DFT results

[DFT-PBEsol] SrPtGe3 (I4mm): density of states within about 0.2 eV of the Fermi level = 0.324 states/eV per atom
[vdW-DF-cx] Pt2Te (P63/mmc), +1.5% uniaxial strain along [1-100]: density of states within about 0.2 eV of the Fermi level = 0.496 states/eV per atom